compound & space group & case & functional & calculated Eg [eV] \\
\hline
In₅GaN₆ & P3m1 & - & r²SCAN & 0.19 \\
SnSSe & - & free-standing 2D crystal & HSE06@PBE & 1.70 \\